Computed values

compound	case	method	remark	result
Mn impurity at the Σ7 (321)[-111] symmetric tilt grain boundary of face-centered cubic Ir	one solute atom per 0.83 nm²	DFT-r2SCAN	not checked against measurements	segregation energy to the free surface, referenced to a substitutional solute in bulk Ir, most favourable site on either fracture surface (negative favours segregation) -0.93 eV
Th at the coincidence-site-lattice interface Ir(111)/bcc Ta(110)	one solute atom per 0.77 nm², matched at 6:5 surface cells, rotated by 19.5°, Ta strained by 0.8% and -1.3%	DFT-r2SCAN	not checked against measurements; an idealized interface, with no sites tried inside the Ta; the conductor would break within itself first	E_seg^FS, solute from a bulk substitutional site in Ir to the Ir fracture surface (negative = binding) -4.45 eV
P at the Ir/SiO₂ coincidence phase boundary, (111) plane of Ir against the O-terminated (0001) plane of α-quartz SiO₂	one solute atom per 0.83 nm², matched at 13:4 surface cells, rotated by 13.9°, SiO2 strained by -0.4% and -0.4%	DFT-r2SCAN	not checked against measurements; an idealized interface, with no sites tried inside the SiO2; the partner has distorted; the fracture surfaces are metastable; the bare oxygen-rich face may have a lower form	E_seg^FS, solute from a bulk substitutional site in Ir to the Ir fracture surface (negative = binding) -3.58 eV
Si at the coincidence interface of Ir(111) with N-terminated TiN(111)	one solute atom per 1.02 nm², matched at 16:13 surface cells, rotated by 13.9°, TiN strained by 0.8% and 0.8%	DFT-r2SCAN	not checked against measurements; an idealized interface, with no sites tried inside the TiN	E_seg^FS, solute from a bulk substitutional site in Ir to the Ir fracture surface (negative = binding) -1.34 eV
Cu segregant at the Ta-terminated Ir(111)/WC-type TaN(0001) coincidence interface	one solute atom per 1.02 nm², matched at 16:13 surface cells, rotated by 13.9°, TaN strained by 2.7% and 2.7%	DFT-r2SCAN	not checked against measurements; an idealized interface, with no sites tried inside the TaN; the host has moments that may be an artifact; the conductor would break within itself first	free-surface segregation energy of a solute from a substitutional site in bulk Ir to the TaN fracture surface (negative if bound) -0.62 eV